First-principles data

formula	space group	case	method	result
YSc<sub>2</sub>Ir	Pnma, no. 62	193Ir Mössbauer spectroscopy	r2SCAN meta-GGA	chemical isomer shift of Ir relative to iridium metal 2.78 mm/s
Ba<sub>2</sub>SrMoO<sub>6</sub>	I4/m, no. 87	-	r2SCAN shifted to the HSE06 gap	refractive index at 589 nm (E ⊥ c) 2.19; index of refraction for c-polarized light (589 nm) 2.20
RbBe<sub>4</sub>P<sub>3</sub>	P4/mmm, no. 123	-	HSE06 hybrid DFT	computed energy band gap 1.37 eV
Sr(HF2)F	P21/c	-	HSE06 hybrid DFT	computed energy band gap 8.92 eV
CrPTe	P2<sub>1</sub>3, no. 198	-	r2SCAN shifted to the HSE06 gap	refractive index n (λ → ∞) 3.85; electronic dielectric constant 14.8; RI at 589 nm 5.19; direct absorption onset at α = 1 μm⁻¹ 1.68 eV; computed absorption onset relative to the band gap 0.40 eV; direct absorption onset at α = 10 μm⁻¹ 2.00 eV
Mg<sub>6</sub>Ir<sub>2</sub>Zn	P4<sub>2</sub>/mnm, no. 136	-	r2SCAN meta-GGA	absorption cross section per unit volume of a small sphere in water from 400 to 700 nm 18 μm²/μm³; absorption cross section per unit volume of a small sphere in water from 700 to 1350 nm 4.8 μm²/μm³
Ta2RhIrGe2	Pm	-	r2SCAN meta-GGA	Ta 5d orbital occupancy per atom 3.8; mean energy of the filled tantalum 5d states measured from the valence band edge -2.27 eV; Rh 4d orbital occupancy per atom 8.2; mean energy of the filled rhodium 4d states measured from the valence band edge -3.18 eV; Ir 5d orbital occupancy per atom 7.9; mean energy of the filled iridium 5d states measured from the valence band edge -3.33 eV
Hf<sub>2</sub>FeSi<sub>2</sub>	C2/m, no. 12	-	r2SCAN meta-GGA	density of states at the Fermi level with spin-orbit coupling 0.45 per eV per atom; E<sub>coh</sub> with spin-orbit coupling 5.94 eV atom⁻¹
Hf<sub>4</sub>InN	P2/m, no. 10	-	r2SCAN meta-GGA	real permittivity ε′ at 633 nm 1.4; ε″(633 nm) 20
Cu<sub>3</sub>GaSe<sub>4</sub>	I-42m, no. 121	-	r2SCAN meta-GGA	G-modulus 19.9 GPa; E 54.8 GPa; Poisson's ratio 0.38; theoretical density 5.70 g/cm³; bulk modulus 73.4 GPa; A<sub>U</sub> 1.3
Mg<sub>2</sub>PdSi	P6<sub>3</sub>/mmc, no. 194	-	HSE06 hybrid DFT	computed energy band gap 0.00 eV
RhAuSb<sub>6</sub>	C2/m, no. 12	-	r2SCAN+rVV10	ΔH<sub>f</sub> -0.16 eV atom⁻¹
V2W	P-3m1	-	r2SCAN meta-GGA	optical reflectivity R at 450 nm 55 %; optical reflectivity R at 550 nm 56 %; optical reflectivity R at 633 nm 56 %; optical reflectivity R at 650 nm 56 %
Sc2Zn3In	Fmmm	-	r2SCAN meta-GGA	elastic tensor component C<sub>44</sub> 67.9 GPa; elastic tensor component C<sub>55</sub> 54.5 GPa; elastic tensor component C<sub>66</sub> 49.8 GPa
ScRuB4	Cmmm	-	r2SCAN meta-GGA	absorption cross section per unit volume of a small sphere in water from 400 to 700 nm 12 μm²/μm³; absorption cross section per unit volume of a small sphere in water from 700 to 1350 nm 5.6 μm²/μm³
Sc<sub>2</sub>Cu<sub>4</sub>Zn<sub>5</sub>	Fmmm, no. 69	-	r2SCAN meta-GGA	Sc 3d orbital occupancy per atom 2.1; E<sub>F</sub>-referenced center of mass of the occupied Sc 3d partial DOS -1.79 eV; Cu 3d orbital occupancy per atom 9.8; E<sub>F</sub>-referenced center of mass of the occupied Cu 3d partial DOS -3.34 eV; Zn 3d orbital occupancy per atom 10; E<sub>F</sub>-referenced center of mass of the occupied Zn 3d partial DOS -7.54 eV
Ca<sub>3</sub>RhBi<sub>3</sub>	C2/m, no. 12	-	r2SCAN+rVV10	⟨V<sub>Bader</sub>⟩(Ca) 15.4 Å3; ⟨V<sub>Bader</sub>⟩(Rh) 26.9 Å3; ⟨V<sub>Bader</sub>⟩(Bi) 40.9 Å3
CeMnSi	P4/nmm	-	r2SCAN meta-GGA	net magnetization 0.00 μB per atom
RbHoSeS	R3m, no. 160	-	r2SCAN+rVV10	mean atomic volume 28.1 Å³ per atom
VNiPt<sub>2</sub>	P4/mmm, no. 123	-	r2SCAN meta-GGA	mean atomic volume 13.6 Å³ per atom
calcium monophosphide	P-62m, no. 189	-	r2SCAN shifted to the HSE06 gap	refractive index at 589 nm (E ⊥ c) 2.82; index of refraction for c-polarized light (589 nm) 3.72
RbTlZnBr4	P21/m	-	r2SCAN shifted to the HSE06 gap with spin–orbit coupling	direct absorption onset at α = 1 μm⁻¹ 4.54 eV; computed absorption onset relative to the band gap 0.10 eV; direct absorption onset at α = 10 μm⁻¹ 4.71 eV; optical absorption coefficient for vertical transitions at a wavelength of 589 nm 0.00 per μm; η<sub>max</sub> of an ideal 0.5 μm thick solar cell (direct transitions only) 0.0 %
Rb<sub>2</sub>LiNiF<sub>6</sub>	I4/mmm, no. 139	-	r2SCAN+U	electron DOS effective mass 7.9 m_e; N<sub>c</sub> at 300 K 5.5e+20 cm^-3; energy offset to the CBM of the other spin channel 1.55 eV; effective hole mass 2.7 m_e; density-of-states mass m<sub>d</sub>* for holes 1.9 m_e; hole effective density of states (Nv) at 300 K 6.6e+19 cm^-3
Y<sub>3</sub>HfAs<sub>4</sub>	Cmmm, no. 65	-	r2SCAN meta-GGA	distance between the nearest hafnium and arsenic atoms 2.77 angstrom; distance between the nearest yttrium and arsenic atoms 2.85 angstrom